{"formula": "180° domain wall parallel to (21-30) in Zn0.667Mg0.333O (wurtzite, P6_3mc)", "case": "kinked IDB*, kink spacing 2½ cells, migrating by kink motion, single random configuration of 216 sites", "xc": "LDA on r2SCAN+rVV10 geometries", "remark": "not checked against measurements", "domain wall energy per unit area [mJ/m²]": 197}